r2SCAN meta-GGA run on monoclinic Pb2CdSe3 [C2/m] (remark: doubtful) finished: ⟨ε∞⟩ = 14.30, directionally averaged long-wavelength refractive index = 3.781
r2SCAN meta-GGA run on orthorhombic MgPb4Se3S2 [Immm] (remark: doubtful) finished: ⟨ε∞⟩ = 13.09, directionally averaged long-wavelength refractive index = 3.618
GGA-PBEsol run on monoclinic Rb2NaRhI2Br4 [C2/m] finished: ⟨ε∞⟩ = 3.911, directionally averaged long-wavelength refractive index = 1.978
r²SCAN+D3(BJ) run on hexagonal CsBrF2 [P6_3/mmc] finished: ⟨ε∞⟩ = 2.150, directionally averaged long-wavelength refractive index = 1.466, ne − no = 0.179
GGA-PBEsol run on tetragonal CdZn2SSe2 [I-4m2] (remark: doubtful) finished: ⟨ε∞⟩ = 7.292, directionally averaged long-wavelength refractive index = 2.700
DFT-LDA run on Sr3AsClBr2 [P4/mmm] finished: ⟨ε∞⟩ = 4.865, directionally averaged long-wavelength refractive index = 2.206, softest optical mode frequency at q = 0 (negative if unstable) = 10.10 1/cm
r2SCAN meta-GGA run on Ti3GeO8 [P-4m2] finished: ⟨ε∞⟩ = 2.751, directionally averaged long-wavelength refractive index = 1.659, ne − no = -0.006
GGA-PBEsol run on trigonal InGaAl4P6 [P3m1] (remark: doubtful) finished: ⟨ε∞⟩ = 9.078, direction-averaged lattice contribution to the thermal conductivity at 300 K = 29.68 W/m-K, phonon thermal conductivity κph in the plane normal to c at 300 K = 37.47 W/m-K, phonon thermal conductivity along the c-axis at 300 K = 14.09 W/m-K, mean κ_lat of the monoisotopic crystal at T = 300 K = 29.91 W/m-K, directionally averaged long-wavelength refractive index = 3.013
GGA-PBEsol run on AcY2Tl3Te6 [C2/m] (remark: doubtful) finished: ⟨ε∞⟩ = 10.24, directionally averaged long-wavelength refractive index = 3.200
AK13 run on HP-Bi2O3 [P31c], biaxial ε∥ = +1.6%, (0001) plane finished: ⟨ε∞⟩ = 5.697, directionally averaged long-wavelength refractive index = 2.387, ne − no = 0.048 [lab value: unstrained Bi2O3 (cubic): refractive index 2.42 (at 589 nm)]
r2SCAN meta-GGA run on monoclinic BaSr3Mg2P4 [Cm] finished: ⟨ε∞⟩ = 7.073, directionally averaged long-wavelength refractive index = 2.659
GGA-PBEsol run on orthorhombic Mg3Hf2TiIr3Ga3 [Imm2] (remark: doubtful) finished: ⟨ε∞⟩ = 19.95, directionally averaged long-wavelength refractive index = 4.466
r2SCAN meta-GGA run on Bi2OSe2 [Cmc21] finished: ⟨ε∞⟩ = 11.86, directionally averaged long-wavelength refractive index = 3.444
DFT-LDA run on trigonal RbCdInBr6 [P312] finished: ⟨ε∞⟩ = 3.329, directionally averaged long-wavelength refractive index = 1.825, ne − no = -0.182
r2SCAN meta-GGA run on KRb3BeP2 [R3m] finished: ⟨ε∞⟩ = 4.041, directionally averaged long-wavelength refractive index = 2.010
r²SCAN+D3(BJ) run on triclinic RbLi2BiBr3Cl3 [P1], +1% biaxial (100) strain at constant perpendicular cell length finished: ⟨ε∞⟩ = 2.888, directionally averaged long-wavelength refractive index = 1.700